crystal, system, functional, remark, "lg of the lowest-barrier 2 metal–H → metal–H + hydroxyl rate in s⁻¹, 0 charge state, 100 °C", "lg of the lowest-barrier 2 metal–H → metal–H + hydroxyl rate in s⁻¹, 0 charge state, 250 °C", "lg of the lowest-barrier 2 metal–H → metal–H + hydroxyl rate in s⁻¹, 0 charge state, 400 °C"
V_O with two trapped H atoms in a-InGaZnO4 quenched at 270 K/ps, mean over sites, DD-PBE0 + transition-state theory with r²SCAN prefactors, a learned potential made the glass; not checked against measurements, -3.9, 1.0, 3.8